Computed values

Calculations on half-Heusler ZrRuTe with HSE06, on the structure from r2SCAN+rVV10 yield an ε_∞ (HSE06) of 14.39.